DFT results

crystal, space group, theory, result
tetragonal Ag6 Ba1 Ga2, "P4/mmm, tetragonal", r2SCAN, lightness (L*) 87; CIE a* 0.00; CIE 1976 b* coordinate 3; CIELAB chroma C* 3
monoclinic C₁₄H₈CuN₈, "Cc, monoclinic", r2SCAN+rVV10 shifted to the HSE06 gap, optical absorption edge at 1 μm⁻¹ (direct transitions only) 3.88 eV; calculated E_onset − E_g 0.21 eV; optical absorption edge at 10 μm⁻¹ (direct transitions only) 5.06 eV; coefficient of direct absorption for 589 nm light 0.00 per μm; ideal solar cell efficiency for a 0.5 μm thick absorber with direct absorption only 0.3 %
monoclinic Bi1 Cd2 O6 Rb3, "C2/m, monoclinic", r2SCAN with spin–orbit coupling, r²SCAN bandgap including SOC 1.60 eV
Rb2LaThS4, P2/m, r2SCAN+rVV10, DOS(E_F) 0.53 per eV per atom
monoclinic Ga2 Ge2 Sr3, "C2/m, monoclinic", r2SCAN, Ge 4p orbital occupancy per atom 3.5; band center ε_4p − E_F of occupied Ge states -1.87 eV
MgScNpO6, P-31c, r2SCAN, electric field gradient V_zz at Mg 0.53 ×10²¹ V/m²; EFG asymmetry parameter η at the Mg site 0.00; modulus of the magnesium nuclear quadrupole coupling e²Qq/h 2.57 MHz; highest zero-field quadrupole resonance frequency of the Mg nuclei 0.772 MHz; electric field gradient V_zz at Sc 0.49 ×10²¹ V/m²; EFG asymmetry parameter η at the Sc site 0.00
Rh2HfIn, I4/mmm, r2SCAN, R(450 nm) 45 %; R(550 nm) 45 %; R(633 nm) 51 %; R(650 nm) 53 %
monoclinic F1 Fe1 Mo1 O4, "C2/c, monoclinic", HSE06, calculated band gap 3.88 eV
monoclinic Co1 Nb1 Sc1, "C2/m, monoclinic", r2SCAN, average interband dielectric loss factor ε″ over the 800–2500 nm band 41
orthorhombic Ca2 P3 Pd3, "Immm, orthorhombic", r2SCAN, ε_2^inter(0.5 eV) 37; ε_2^inter(0.75 eV) 26; ε_2^inter(1 eV) 24; ε_2^inter(1.25 eV) 16; ε_2^inter(1.5 eV) 14; ε_2^inter(2 eV) 11
orthorhombic LuCmSe₃, "Cmcm, orthorhombic", r2SCAN+rVV10, effective electron mass in the a direction 0.35 m_0; effective mass of electrons along the crystallographic c axis 0.76 m_0; electron effective mass along b 0.90 m_0
Hg2InCl, Cmcm, r2SCAN+rVV10, Hg 5d projected DOS at the Fermi level (states/eV per Hg atom) 0.003; In 5s projected DOS at the Fermi level (states/eV per In atom) 0.019; In 5p projected DOS at the Fermi level (states/eV per In atom) 0.075; Cl 3p projected DOS at the Fermi level (states/eV per Cl atom) 0.021
NaPtI4, C2/m, r2SCAN+rVV10 shifted to the HSE06 gap, calculated E_onset − E_g 0.30 eV; optical absorption edge at 10 μm⁻¹ (direct transitions only) 1.11 eV; coefficient of direct absorption for 589 nm light 8.6 per μm; ideal solar cell efficiency for a 0.5 μm thick absorber with direct absorption only 17.5 %
monoclinic Au1 Ba2 Pd6 Sb1, "C2/m, monoclinic", HSE06, calculated E_g^SOC 0.00 eV
Ca3Al2Ge3O12, Ia-3d, r2SCAN, density of states effective mass for electrons 0.39 m_0; CB effective density of states at 300 K 6e+18 cm⁻³; energy separation to the next conduction band 1.79 eV; valence-band hole effective mass 7.5 m_0; hole density-of-states effective mass 11 m_0; effective valence band density of states (300 K) 8.6e+20 cm⁻³
triclinic C₁₂H₁₅N₃O, "P1̄, triclinic", r2SCAN+rVV10, density of states effective mass for electrons 6.3 m_0; CB effective density of states at 300 K 4e+20 cm⁻³; energy separation to the next conduction band 0.15 eV; valence-band hole effective mass 4.5 m_0; hole density-of-states effective mass 3.8 m_0; effective valence band density of states (300 K) 1.9e+20 cm⁻³
cubic Ca1 O6 Ra1 Se1 Sr1, "F4̄3m, cubic", r2SCAN with spin–orbit coupling, energy separation between the VBM and the split-off band 0.018 eV; magnitude of the valence-band spin splitting 0.00 meV; conduction-electron spin splitting 0.00 meV
tetragonal I1 S8 Ta2, "I422, tetragonal", r2SCAN+rVV10, density of states at the Fermi level with spin-orbit coupling 0.09 per eV per atom
CuGeON, Pmc21, r2SCAN, Cu 3d orbital occupancy per atom 9.7; centroid of the occupied Cu 3d PDOS (E_VBM = 0) -2.23 eV; Ge 4s orbital occupancy per atom 0.6; centroid of the occupied Ge 4s PDOS (E_VBM = 0) -9.69 eV; Ge 4p orbital occupancy per atom 1.1; centroid of the occupied Ge 4p PDOS (E_VBM = 0) -6.52 eV
orthorhombic Ga3 La1 Mg1, "Cmcm, orthorhombic", r2SCAN, DOS(E_F) 0.45 per eV per atom
orthorhombic Ga2 Sn1 Zn1, "Cmcm, orthorhombic", r2SCAN, density of states at the Fermi level with spin-orbit coupling 0.31 per eV per atom
tetragonal Nb2 Sn1 Ti1, "P4₂/mmc, tetragonal", r2SCAN, Ti 3d orbital occupancy per atom 2.9; band center ε_3d − E_F of occupied Ti states -1.25 eV; Nb 4d orbital occupancy per atom 4.4; band center ε_4d − E_F of occupied Nb states -1.80 eV; Sn 5s orbital occupancy per atom 1.2; band center ε_5s − E_F of occupied Sn states -8.31 eV
rhombohedral F6 Sn1 Yb1, "R3̄, rhombohedral", HSE06, calculated direct band gap 0.43 eV
Y2WO6, P212121, r2SCAN, bulk modulus K 148 GPa
orthorhombic Cr1 Ga3 V12, "Pmmm, orthorhombic", r2SCAN, C44 69.9 GPa; C55 68.1 GPa; C66 70.7 GPa
tetragonal Ca1 N1 Sr2 Zn1, "P4/mmm, tetragonal", r2SCAN+rVV10, Zn 3d orbital occupancy per atom 10; band center ε_3d − E_F of occupied Zn states -7.15 eV; N 2p orbital occupancy per atom 4.9; band center ε_2p − E_F of occupied N states -1.76 eV
monoclinic Ca3 Ga8 Pt3, "C2/m, monoclinic", r2SCAN, average volume per atom 18.4 Å3/atom
monoclinic O4 S1 Sn1, "P2₁/c, monoclinic", r2SCAN, C46 1.2 GPa
Ca2Pd3AgAs4, P-4m2, r2SCAN, mean Bader effective charge Q_B of Ca 1.47 e; mean Bader effective charge Q_B of Pd -0.44 e; mean Bader effective charge Q_B of Ag -0.03 e; mean Bader effective charge Q_B of As -0.40 e
orthorhombic Al1 Hf5, "Cmmm, orthorhombic", r2SCAN, ε_2^inter(0.5 eV) 70; ε_2^inter(0.75 eV) 55; ε_2^inter(1 eV) 47; ε_2^inter(1.25 eV) 42; ε_2^inter(1.5 eV) 32; ε_2^inter(2 eV) 20
orthorhombic Mn6 Ni1 Rh5, "Immm, orthorhombic", r2SCAN, magnetisation μ_0M 1.83 T; spin polarization of the density of states at the Fermi level 65 %
tetragonal Cl5 Cr1 Cs2, "P4/mmm, tetragonal", r2SCAN+U+rVV10, ⟨μ_spin(Cr)⟩ including induced moments 3 μB